First-principles data

| Formula | Case | Method | Remark | log10(k∞,max/s⁻¹) at 200 °C | log10(k∞,max/s⁻¹) at 300 °C | log10(k∞,max/s⁻¹) at 400 °C |
|---|---|---|---|---|---|---|
| gas-phase reaction Ti(NH2)3(NMe2) → Ti(NH2)2(NMe2) + NH2 | - | a collision-limit estimate on CCSD(T)//PBE0-D3(BJ) | not checked against measurements | -22.6 | -15.5 | -10.5 |
| the gas-phase reaction GeMe(NMe2)3 → GeMe(NMe2)2 + NMe2 | - | a collision-limit estimate on CCSD(T)//PBE0-D3(BJ) | not checked against measurements | -14.7 | -8.5 | -4.2 |
| the gas-phase reaction Pt(iPr-fmd)2 → Pt(iPr-fmd) + iPr-fmd | iPr-fmd: N,N'-diisopropylformamidinato | a collision-limit estimate on ωB97M(2)//PBE0-D3(BJ) | not checked against measurements | -29.7 | -20.6 | -14.3 |
| gas-phase reaction TiCpEt3 → TiCpEt2 + Et | - | a collision-limit estimate on CCSD(T)//PBE0-D3(BJ) | not checked against measurements | -4.9 | -0.6 | 2.4 |
| gas-phase reaction ZrCl(NH2)3 → Zr(NH2)3 + Cl | - | a collision-limit estimate on ωB97M-V//PBE0-D3(BJ) | not checked against measurements | -39.9 | -30.0 | -23.1 |
| the gas-phase reaction [LiH]2 → 2 LiH | - | a collision-limit estimate on CCSD(T)//PBE0-D3(BJ) | not checked against measurements | -5.4 | -1.6 | 1.1 |
| gas-phase reaction GeH3(NMe2) → GeH2(NMe2) + H | - | a collision-limit estimate on PBE0-D3(BJ) | not checked against measurements | -18.1 | -12.0 | -7.7 |
| gas-phase reaction Ni(tfac)2 → Ni(tfac) + tfac | tfac: trifluoroacetylacetonato | a collision-limit estimate on CCSD(T)//PBE0-D3(BJ) | not checked against measurements; a ground state's spin is unsure | -20.3 | -12.9 | -7.7 |
| the gas-phase reaction NCl2 → NCl + Cl | - | a collision-limit estimate on ωB97M(2)//PBE0-D3(BJ) | not checked against measurements | -4.6 | -1.0 | 1.5 |
| gas-phase reaction Cu(acac)(N2) → Cu(acac) + N2 | acac: acetylacetonato | a collision-limit estimate on r2SCAN-D4//PBE0-D3(BJ) | not checked against measurements | 4.2 | 6.5 | 8.0 |
| gas-phase reaction Ru(C2Me2)(CO)4 → Ru(C2Me2)(CO)3 + CO | C2Me2: 2-butyne | a collision-limit estimate on ωB97M(2)//PBE0-D3(BJ) | not checked against measurements | 7.8 | 9.6 | 10.8 |
| the gas-phase reaction SnCl2(OH2) → SnCl2 + H2O | - | a collision-limit estimate on PBE0-D3(BJ) | not checked against measurements | 9.9 | 11.1 | 11.9 |
| gas-phase reaction ScCp2H → ScCp2 + H | - | a collision-limit estimate on ωB97M(2)//PBE0-D3(BJ) | not checked against measurements | -15.4 | -9.8 | -5.9 |
| gas-phase reaction Sc(SMe)3 → Sc(SMe)2 + SMe | - | a collision-limit estimate on PBE0-D3(BJ) | not checked against measurements | -21.5 | -14.5 | -9.6 |
| the gas-phase reaction PH2(NHMe) → PH2 + NHMe | - | a collision-limit estimate on CCSD(T)//PBE0-D3(BJ) | not checked against measurements | -14.3 | -8.6 | -4.6 |
| gas-phase reaction ZrCl3(NMe2) → ZrCl2(NMe2) + Cl | - | a collision-limit estimate on ωB97M-V//PBE0-D3(BJ) | not checked against measurements | -37.1 | -27.7 | -21.1 |
| gas-phase reaction SnMe3(NMe2) → SnMe2(NMe2) + Me | - | a collision-limit estimate on r2SCAN-D4//PBE0-D3(BJ) | not checked against measurements | -8.3 | -3.7 | -0.4 |
| the gas-phase reaction ReCp(CO)2(OH2) → ReCp(CO)2 + H2O | - | a collision-limit estimate on ωB97M-V//PBE0-D3(BJ) | not checked against measurements | 6.5 | 8.3 | 9.6 |
| gas-phase reaction ZnMe(CF3) → Zn(CF3) + Me | - | a collision-limit estimate on ωB97M-V//PBE0-D3(BJ) | not checked against measurements | -16.6 | -10.6 | -6.3 |
| gas-phase reaction Mo(NEtMe)5 → Mo(NEtMe)4 + NEtMe | - | a collision-limit estimate on ωB97M-V//PBE0-D3(BJ) | not checked against measurements | 8.7 | 10.7 | 12.0 |
| gas-phase reaction InCl2(NHEt) → InCl2 + NHEt | - | a collision-limit estimate on CCSD(T)//PBE0-D3(BJ) | not checked against measurements | -10.2 | -5.0 | -1.4 |
| gas-phase reaction [WH5]2 → 2 WH5 | - | a collision-limit estimate on ωB97M(2)//PBE0-D3(BJ) | not checked against measurements; far from the other functionals | -27.3 | -19.2 | -13.5 |
| gas-phase reaction LaCp2(NHtBu) → LaCp2 + NHtBu | - | a collision-limit estimate on CCSD(T)//PBE0-D3(BJ) | not checked against measurements; a large T1 diagnostic | -22.7 | -15.3 | -10.1 |
| the gas-phase reaction GaMe2(hfac) → GaMe2 + hfac | hfac: hexafluoroacetylacetonato | a collision-limit estimate on ωB97M-V//PBE0-D3(BJ) | not checked against measurements | -31.4 | -22.2 | -15.8 |
| gas-phase reaction AlCl3(NHMe2) → AlCl3 + HNMe2 | - | a collision-limit estimate on ωB97M(2)//PBE0-D3(BJ) | not checked against measurements | -1.6 | 1.9 | 4.3 |
| gas-phase reaction Co(CO)2(NO)(NH3) → Co(CO)2(NO) + NH3 | - | a collision-limit estimate on ωB97M(2)//PBE0-D3(BJ) | not checked against measurements | 3.5 | 5.9 | 7.6 |
| gas-phase reaction [AlH2(NMe2)]2 → 2 AlH2(NMe2) | - | a collision-limit estimate on ωB97M-V//PBE0-D3(BJ) | not checked against measurements | -5.7 | -1.3 | 1.7 |
| the gas-phase reaction [InCl2(NH2)]2 → 2 InCl2(NH2) | - | a collision-limit estimate on r2SCAN-D4//PBE0-D3(BJ) | not checked against measurements | -5.4 | -0.7 | 2.6 |
| gas-phase reaction SbH2(NHMe) → SbH2 + NHMe | - | a collision-limit estimate on ωB97M(2)//PBE0-D3(BJ) | not checked against measurements | -7.6 | -3.2 | 0.0 |
| gas-phase reaction Co(acac)(C2H4)2 → Co(C2H4)2 + acac | acac: acetylacetonato | a collision-limit estimate on CCSD(T)//PBE0-D3(BJ) | not checked against measurements; a ground state's spin is unsure; the program warned about an electronic state | -17.6 | -11.1 | -6.5 |
| the gas-phase reaction IrBr → Ir + Br | - | a collision-limit estimate on ωB97M(2)//PBE0-D3(BJ) | not checked against measurements; spin-orbit coupling is treated only roughly | -17.9 | -12.2 | -8.1 |
| gas-phase reaction WF5(NEt2) → WF5 + NEt2 | - | a collision-limit estimate on ωB97M(2)//PBE0-D3(BJ) | not checked against measurements | -14.1 | -8.0 | -3.8 |